Nb5W3 (Cmmm) / HISS / theoretical band gap: 0.00 eV
ZrRhAs (F4̄3m), (110) slab, slab thickness = 8.5 Å / HSE06 / ionization potential: 4.06 eV
Hf₂Te₃Se₅ (Pm) / PET-OMAD-S (machine-learned potential) / bulk modulus: 34 GPa
CaAuAs (P6₃mc), (112̄0) slab, slab thickness = 11.0 Å / HSE06 / electron affinity: 3.11 eV
Ru₂Ni (Cmcm) / PBEsol / bulk modulus: 312 GPa
Ca₆Pd₂Ge (P6̄2m), (101̄0) slab, slab thickness = 6.7 Å / HSE06 (remark: doubtful: it includes the strain energy of another functional's geometry) / surface energy: 0.60 J/m2
Li₂RaGeTe₄ (I4̄2m) / PET-MAD-S 1.6 (machine-learned potential) / volume: 34.0 Å³/atom
NbAu (Cmme) / r²SCAN / formation energy: -0.15 eV/atom
ScCrAs2 (R-3m) / SevenNet-l3i5 (machine-learned potential) / formation energy: -0.70 eV/atom
La₂AuGe (Fm3̄m), (110) slab, slab thickness = 7.9 Å / HSE06 (remark: doubtful: it includes the strain energy of another functional's geometry) / surface energy: 0.77 J/m2
Mg₄In₃Al (P4/mmm) / r²SCAN / lattice constant a: 3.168 Å / lattice constant c: 17.28 Å / density: 4.487 g/cm³ / mean distance to the nearest neighbour: 3.086 Å / mean distance from Al to its 12 nearest neighbours: 3.047 Å
In3Ga2AlAs6 (Pmm2) / HSEsol / theoretical widest gap near the Fermi level: 0.845 eV / theoretical gap between filled and empty levels: 0.845 eV